[HSEsol] NiCu₅In₂ (P4/mmm, No. 123), neutral indium vacancy (next to 12 Cu), 32-atom cell: density of states within about 0.4 eV of the Fermi level = 0.288 states/eV per atom
[BLYP] Ti3FeIr2 (P4/mmm), (101) surface, 14.0 Å film: theoretical band gap = 0.00 eV
[BEEF-vdW] Ru₆ZnSi₅ (C2/m, No. 12): density of states within about 0.4 eV of the Fermi level = 0.322 states/eV per atom
[rev-vdW-DF2] Pd₃AgCu₂ (P4/mmm, No. 123), neutral interstitial hydrogen, 24-atom cell, from the pure elements (remark: doubtful: it includes the strain energy of another functional's geometry): defect formation energy = 0.03 eV
[HSE12s+SOC] (110)-oriented PtGaGe surface (F4̄3m, No. 216), 4.2 Å film: theoretical band gap = 0.00 eV
[EAM (force field)] Ni8Zr5Ti3 (I4/mmm): shear modulus (Hill average) = 49.64 GPa, Young's modulus (Hill average) = 132.5 GPa, highest zone-centre vibration of the computed cell = 285.3 cm⁻¹, Poisson's ratio (Hill average) = 0.334, longitudinal speed of sound in a polycrystal = 5.186 km/s, transverse speed of sound in a polycrystal = 2.587 km/s
[rev-vdW-DF2] (101̄0)-oriented ScPd₄Ga₂Al surface (R3̄m, No. 166), 3.8 Å film: work function = 4.06 eV
[r²SCAN+rVV10] Zr₂Al₃ (Fdd2, No. 43), titanium-for-zirconium substitution, 1 in 12: density of states within about 0.4 eV of the Fermi level = 0.533 states/eV per atom